compound & system & functional & remark & base-10 logarithm of the forward reaction rate constant in s⁻¹ at 200 °C & base-10 logarithm of the forward reaction rate constant in s⁻¹ at 300 °C & base-10 logarithm of the forward reaction rate constant in s⁻¹ at 400 °C \\
\hline
the reaction HCOOH* → CHOH* + O* on Mo(110) precovered with 6.2 O per nm² & 1.12 nm² cell & harmonic transition-state theory on RPBE//rev-vdW-DF2 & the barrier may be too high, as the path starts above the reactants' lowest state & 9.5 & 10.2 & 10.6 \\